| formula | system | method | remark | lattice thermal conductivity κL at 300 K including only the force-constant perturbation of the defect [W/(m·K)] |
|---|---|---|---|---|
| cubic AlSb | W_{Al} center, charge +1, 2 unpaired electrons, no free-carrier scattering, 1e20 defects/cm³ | PBEsol (partly with r2SCAN force constants) + T-matrix and Boltzmann transport | the same calculation in r2SCAN missed its lab check on dopants that give free carriers; the defect's scattering is probably a little low; leaves out scattering by the defect's spin or reorientation | 27.1 |